{"formula": "L12 GePt3(110) surface", "xc": "r²SCAN", "surface energy [J/m2]": 1.04}
{"formula": "CaN3Zr2", "sg": "P-3m1", "xc": "r²SCAN", "bulk modulus [GPa]": 200}
{"formula": "B8Cu16Ga6S32SnZn", "sg": "P-4", "xc": "r2SCANh", "calculated band gap [eV]": 1.84}
{"formula": "Ag6Mg3P4S16", "sg": "Pc", "xc": "r2SCAN+rVV10", "density [g/cm³]": 3.67, "energy above competing phases [meV/atom]": 31, "cohesive energy [eV/atom]": 3.57}
{"formula": "IrRh2S4(20-1) surface", "sg": "C2/m", "xc": "r2SCAN+rVV10", "work function [eV]": 5.40}
{"formula": "Er6PtBr10", "sg": "P-1", "xc": "r2SCAN+rVV10", "remark": "4f moments left out", "net magnetic moment [μB/atom]": 0.00}
{"formula": "AlHMo8Si7Tc16", "sg": "Cm", "case": "without spin polarization", "xc": "r²SCAN", "density [g/cm³]": 9.44, "cohesive energy [eV/atom]": 5.85, "states at Fermi level [per eV per atom]": 0.397}
{"formula": "ordered MgBe2Ga0.5Al1.5N4", "sg": "P-3m1", "xc": "r²SCAN", "net magnetic moment [μB/atom]": 0.00}